Simulation summary

amorphous InGaZnO₄ cooled from the melt at 3 K/ps, Zn atom (neighbours O at 2.01, 2.02, 2.36 and 2.50 Å; H at 1.53 Å; nearest metal Ga at 2.80 Å; 1.53 Å from the defect) at an O vacancy holding two H (charge 0; as two H on metals; the missing O was bonded to 2 In and 1 Ga; nearest metals Ga at 1.9 Å, In at 2.0 Å, In at 2.5 Å, Zn at 3.1 Å and Ga at 3.4 Å) / r2SCAN (remark: not checked against measurements; a learned potential made the glass; with the core hole its sign may differ) / Zn 1s binding energy shift in the initial-state approximation, relative to the Zn mean in the pristine film 0.31 eV / ΔEB(Zn 1s, initial state) with respect to the same site in the defect-free cell -0.07 eV